| Compound | Symmetry | Case | Theory | Remark | Result |
|---|---|---|---|---|---|
| Cr2PdTe6 | P-31m, #162 | at 2 GPa | HSE | - | mean density of states in a window of roughly ±0.2 eV centred on E_F 0.279 states/eV per atom; DOS spin polarization near E_F 13.12 %; highest spin moment of any atom 3.095 Bohr magnetons |
| Ti5Ru4Al | P4/mmm, #123 | - | BLYP | - | mean density of states in a window of roughly ±0.2 eV centred on E_F 0.532 states/eV per atom |
| Bi | Im-3m, #229 | - | LDA | - | mean density of states in a window of roughly ±0.2 eV centred on E_F 0.632 states/eV per atom; mean Fermi velocity ⟨v_F⟩ 13.88 10⁵ m/s |
| La2PdCuO6 | R-3, #148 | +1% biaxial strain in the (0001) plane | GGA-PBEsol | - | mean density of states in a window of roughly ±0.2 eV centred on E_F 0.518 states/eV per atom; energy relative to the unstrained structure 1.894 meV/atom; avg. in-plane stress (+ = tension) 2.641 GPa |
| Y2PdAu3Ga4 | P-4m2, #115 | on the lattice of Y2PdCu3Ga4 | HSE12s | - | mean density of states in a window of roughly ±0.2 eV centred on E_F 0.381 states/eV per atom |
| rutile RuO2 | - | +1% biaxial strain in the (110) plane, other dimensions held | SCAN | - | mean density of states in a window of roughly ±0.2 eV centred on E_F 0.492 states/eV per atom |
| BaMgAgGa | R3m, #160 | +3.6% uniaxial strain along [0001], other dimensions held | GGA-PBEsol | - | mean density of states in a window of roughly ±0.2 eV centred on E_F 0.644 states/eV per atom; mean Fermi velocity ⟨v_F⟩ 3.652 10⁵ m/s; uniaxial stress σ (positive in tension) 1.732 GPa |
| ZrSeTe | P21/m, #11 | at 8 GPa | HSE06+D3(BJ) | - | mean density of states in a window of roughly ±0.2 eV centred on E_F 0.150 states/eV per atom |
| LuRuZn4 | F-43m | - | HISS | - | mean density of states in a window of roughly ±0.2 eV centred on E_F 0.294 states/eV per atom |
| ZnAu2Ga | P63/mmc, #194 | - | GGA-PBEsol | - | mean density of states in a window of roughly ±0.2 eV centred on E_F 0.195 states/eV per atom |
| CsCl-type VRu | - | at 8 GPa | vdW-DF-cx | - | mean density of states in a window of roughly ±0.2 eV centred on E_F 1.573 states/eV per atom; mean Fermi velocity ⟨v_F⟩ 3.159 10⁵ m/s |
| Ti6CdSn | Pmm2 | - | MS2 | - | mean density of states in a window of roughly ±0.2 eV centred on E_F 0.887 states/eV per atom |
| AuCu | Pm-3m, #221 | on the lattice of PdCu | GGA-PBEsol | - | mean density of states in a window of roughly ±0.2 eV centred on E_F 0.280 states/eV per atom; mean Fermi velocity ⟨v_F⟩ 11.44 10⁵ m/s; elastic constant C11 265.3 GPa; elastic constant C12 266.2 GPa; elastic constant C44 127.5 GPa |
| ZrNi2Si2 | I4/mmm | - | GGA-PBEsol | - | mean density of states in a window of roughly ±0.2 eV centred on E_F 0.581 states/eV per atom |
| Y2NiZn3 | Pmm2 | - | r²SCAN | - | mean density of states in a window of roughly ±0.2 eV centred on E_F 0.732 states/eV per atom |
| ZrNb2Mn | P4/mmm, #123 | +4.5% uniaxial strain along [110], other dimensions held | revTPSS | - | mean density of states in a window of roughly ±0.2 eV centred on E_F 0.991 states/eV per atom; mean Fermi velocity ⟨v_F⟩ 3.479 10⁵ m/s |
| Mn2Mo2Cr3Ru | Pmmm, #47 | at 6 GPa | WC | doubtful | mean density of states in a window of roughly ±0.2 eV centred on E_F 0.997 states/eV per atom; DOS spin polarization near E_F 44.82 %; highest spin moment of any atom 2.715 Bohr magnetons |
| Ta2HfVC3 | Cm, #8 | - | LAK | - | mean density of states in a window of roughly ±0.2 eV centred on E_F 0.411 states/eV per atom |
| YRu2Hg3 | P6/mmm | on the lattice of YRu2Zn3 | GGA-PBEsol | - | mean density of states in a window of roughly ±0.2 eV centred on E_F 1.139 states/eV per atom; G_Hill 91.67 GPa; VRH-averaged elastic modulus E 252.8 GPa; elastic constant C11 426.5 GPa; elastic constant C12 300.3 GPa; elastic constant C13 282.9 GPa |
| SrZn2Te3 | P-3m1, #164 | - | WC | - | mean density of states in a window of roughly ±0.2 eV centred on E_F 0.255 states/eV per atom |
| Sc4CoGa3 | Pmm2 | - | BEEF-vdW | - | mean density of states in a window of roughly ±0.2 eV centred on E_F 0.805 states/eV per atom |
| hexagonal close-packed Ru | - | -0.75% uniaxial strain along [11-20] | LDA | - | mean density of states in a window of roughly ±0.2 eV centred on E_F 0.769 states/eV per atom; mean Fermi velocity ⟨v_F⟩ 6.789 10⁵ m/s; energy relative to the unstrained structure 1.598 meV/atom; uniaxial stress σ (positive in tension) -4.409 GPa |
| TiTaO4 | I-4m2, #119 | - | LDA | - | mean density of states in a window of roughly ±0.2 eV centred on E_F 0.743 states/eV per atom; DOS spin polarization near E_F 83.07 %; highest spin moment of any atom 0.545 Bohr magnetons |
| ordered Ta0.5Nb0.5Mo | Pmmm, #47 | - | HSE | - | mean density of states in a window of roughly ±0.2 eV centred on E_F 0.616 states/eV per atom; mean Fermi velocity ⟨v_F⟩ 7.213 10⁵ m/s |